{"formula": "AgBaSSe₂Y", "sg": "Cmcm, no. 63", "xc": "r²SCAN+rVV10", "B0 [GPa]": 55}
{"formula": "AuNa₂P", "sg": "Cmcm, no. 63", "xc": "DFT (r2SCAN)", "B0 [GPa]": 36}